At the r2SCAN+U level, Ca₄Ni₄MoO₂₈P₇ (P1) shows a ΔH_f of -2.52 eV per atom.